First-principles data

Task: estimate the r²SCAN+rVV10 result for a surface Cu atom (bonded to 8 Cu, and to F of the adsorbate; 0.1 Å above the adsorbate-free surface's top heavy atom; one of 4 alike) beside reacted NF3 (split into FN (on Cu) and 2 × F (on Cu)) on adsorbate-free Cu(100) (areal coverage of 0.99 per square nanometer) (remark: other products may be lower).
Answer: shortest bond length Cu-Cu 2.46 Å, longest bond length Cu-Cu 2.69 Å and bond length Cu-F (to the adsorbate) 1.93 Å